Calculated properties

[HSE06 hybrid DFT] monoclinic ZrO2 in P21/c, Cl on O's site next to Sc on Zr's site, charge +1, spin 1/2, on the O site with 3 Zr at a mean 2.09 Å, about C1 symmetry, nucleus: Sc with 6 O at 2.01 to 2.30 Å and 1 Cl at 2.41 Å, part of the defect, 2.3 Å from the atom with the most spin (remark: transition-metal guests' couplings missed their lab check; this charge is never the stable one): principal ⁴⁵Sc hyperfine value (smallest in size) = -7.17 MHz, principal ⁴⁵Sc hyperfine value (middle in size) = -8.36 MHz, principal ⁴⁵Sc hyperfine value (largest in size) = -9.19 MHz, core-polarization part of the isotropic ⁴⁵Sc hyperfine coupling = 0.77 MHz